Zn9B2N8 (#198) / DFT-r2SCAN / V/N: 10.6 A^3/atom
TaW2Mo (Immm) / DFT-r2SCAN / V/N: 16.3 A^3/atom